{"formula": "yttrium aluminum garnet (Al5O12Y3)", "case": "In_Al center, 16a site, 6-fold coordinated by O, average neighbour distance 1.92 Å, with elemental reservoirs", "xc": "rev-vdW-DF2 with HSE06 band edges", "remark": "not checked against measurements", "ΔHf (EF = E_VBM + Eg/2) [eV]": 4.53, "energetically most favorable charge state, Fermi level halfway between VBM and CBM [e]": 0.00}